Simulation summary

At the r2SCAN level, TaNi8Rh6 (P-1) shows a Drude plasma frequency of 3.15 eV, a square root of the mean-square Fermi velocity of 2.23 ×10⁵ m/s, a λ × ρ0 of 13.0 ×10⁻¹⁶ Ω m², a minimum unscreened plasma frequency of 2.91 eV, a maximum Drude plasma frequency of 3.44 eV and a best-axis ρλ of 11.4 ×10⁻¹⁶ Ω m².

At the r2SCAN+rVV10 level, LiTlTiTe3 (P21/m) shows a number of 6s electrons per thallium atom in filled states of 1.9, a centre of gravity of the occupied Tl 6s states with respect to the top of the valence band of -5.28 eV, a number of 6p electrons per thallium atom in filled states of 1.1, a number of 3d electrons per titanium atom in filled states of 2.7, a centre of gravity of the occupied Ti 3d states with respect to the top of the valence band of -2.36 eV and a number of 5s electrons per tellurium atom in filled states of 1.8.

According to r2SCAN+rVV10, Sb10Se3 (R-3m) has an elastic modulus c11 of 96.4 GPa, an elastic modulus c12 of 29.4 GPa, an elastic modulus c13 of 26.3 GPa, an elastic modulus c33 of 35.8 GPa, an elastic modulus c44 of 33.9 GPa and an elastic modulus c14 of 18.2 GPa.

According to r2SCAN, Fr2RbInF6 (Fm-3m) has a me* of 0.45 m_0.

According to r2SCAN+rVV10, Ga2BiAs (R3m) has a normalized first moment of the occupied Bi 6p projected density of states about EF of -3.06 eV, a number of 4s electrons per arsenic atom in filled states of 1.5, a normalized first moment of the occupied As 4s projected density of states about EF of -11.72 eV, a number of 4p electrons per arsenic atom in filled states of 3.5 and a normalized first moment of the occupied As 4p projected density of states about EF of -3.83 eV.

According to r2SCAN, SrSc4Ag5 (P4/mmm) has an elastic modulus c11 of 96.3 GPa, an elastic modulus c12 of 60.3 GPa, an elastic modulus c13 of 56.6 GPa, an elastic modulus c33 of 110 GPa, an elastic modulus c44 of 30.8 GPa and an elastic modulus c66 of 41.1 GPa.

According to r2SCAN+SOC, CrRuRh4 (C2/m) has a magneto-crystalline anisotropy energy density K_MCA of 0.64 MJ/m³, a magnetocrystalline anisotropy (MCA) of 0.32 meV per magnetic atom and a net spin magnetization of 0.16 T.

According to r2SCAN shifted to the HSE06 gap, MgSiAsP (I212121) has a long-wavelength refractive index of 2.85, a high-frequency dielectric constant ε∞ of 8.12, an index of refraction n for 589 nm light of 3.15, a long-wavelength birefringence of 0.034, a Δn at 589 nm of 0.073 and an absorption threshold for vertical transitions at α = 1 μm⁻¹ of 2.68 eV.

According to r2SCAN+U, MnInCl2F (P4/mmm) has an energy above the hull (EAH) of 29 meV/atom and a theoretical density of 3.95 g/cm^3.

According to r2SCAN+rVV10, TaNb5Te12 (C2/m) has a number of 5p electrons per tellurium atom in filled states of 4.2 and a normalized first moment of the occupied Te 5p projected density of states about EF of -3.17 eV.

At the r2SCAN level, Sr2Mg3In2 (C2/m) shows an average volume of strontium atoms by Bader partitioning of 23.0 Å3, an average volume of magnesium atoms by Bader partitioning of 17.0 Å3 and an average volume of indium atoms by Bader partitioning of 55.5 Å3.

At the r2SCAN+rVV10 level, C13H14FeO5 (P-1) shows an effective hole mass along a direction 6° from the a axis of 7.4 m_0 and an effective mass of holes at an angle of 12° to [1−11] of 21 m_0.